DFT results

[r²SCAN+rVV10] H-terminated Si(100)-(2×1) with one H per dimer atom, reaction Si-H* + Ga(NMe2)3 → Si-Ga(NMe2)2* + HNMe2 (ligand exchange on a hydrogen-ended surface), in-plane supercell area of 1.18 nm²: post-reaction bond distance R(Ga-Si) of the newly formed bond = 2.37 Å